wurtzite zinc monoxide (#186), defect pair of a nitrogen-on-oxygen substitution and a sodium-on-zinc substitution, charge +2, spin 1, about C1 symmetry, nucleus: Na with 3 O at 2.13 to 2.21 Å and 1 N at 2.77 Å, part of the defect, 2.77 Å from the atom with the most spin by r2SCAN on HSE06 geometries → quadrupole coupling eQVzz/h of ²³Na -6.26 MHz, net spin on the atom (in its Voronoi cell) 0.007 electrons
alpha-quartz silicon(IV) oxide (#154), defect pair of a germanium-on-silicon substitution and an interstitial sodium atom, charge 0, spin 1/2, about C1 symmetry, nucleus: Na with 6 O at 2.19 to 2.41 Å, part of the defect, 2.76 Å from the atom with the most spin by r2SCAN on HSE06 geometries (remark: this charge is never the stable one) → quadrupole coupling eQVzz/h of ²³Na -3.72 MHz, net spin on the atom (in its Voronoi cell) 0.001 electrons